{"formula": "tungsten trioxide", "sg": "P2_1/c, monoclinic", "case": "Sn incorporated on the W sublattice", "xc": "r²SCAN", "remark": "this charge state isn't settled", "Sn site-projected magnetic moment inside the PAW augmentation sphere, defect charge +1 [μ_B]": -0.01}